Simulation summary

The neutral point defect V_{N} (next to 2 Hf and 4 Zr) in ordered Hf0.5Zr1.5N (No. 164) (36-atom supercell, referenced to the pure elements) was studied in DFT (r2SCAN), where its ΔE_f equals 4.12 eV. The neutral point defect v_{V} in V6MnIn (No. 200) (32-atom supercell, referenced to the pure elements) was studied in hybrid DFT (HSE06) (remark: doubtful: it includes the strain energy of another functional's geometry), where its ΔE_f equals 2.59 eV. Within DFT (PBEsol), a neutral Au interstitial in Sr3Au4Al2 (C2/m) (27-atom cell, from the pure elements) is found to have a ΔE_f of 0.42 eV. A neutral In-on-I antisite (site 1 of 3) in TlIn4I5 (R-3m) (30-atom cell, from the pure elements) was studied in DFT (PBEsol), where its ΔE_f equals 2.77 eV. Within r2SCAN+SOC, the neutral point defect V_{Sc} in Sc3Pd2NiSn3 (No. 189) (27-atom supercell, referenced to the pure elements) (remark: doubtful: it includes the strain energy of another functional's geometry) is found to have a ΔE_f of 2.76 eV. A neutral Zr vacancy in MgZrPdCu (F-43m) (32-atom cell, from the pure elements) was studied in PET-OMAD-S (machine-learned potential), where its ΔE_f equals 2.82 eV. The neutral point defect V_{Si} in ordered Ge0.75Si0.25 (No. 11) (+2% biaxial epitaxial strain on (001), i.e. {10-10} of the hexagonal parent, 32-atom simulation cell, germanium-rich environment) was studied in DFT (r2SCAN) (remark: doubtful: it includes the strain energy of another functional's geometry), where its ΔE_f equals 3.21 eV. Within DFT (PBEsol), a neutral Mo vacancy (site 1 of 3) in TiMo5IrAg (Pmm2) (32-atom cell, from the pure elements) is found to have a ΔE_f of 2.10 eV.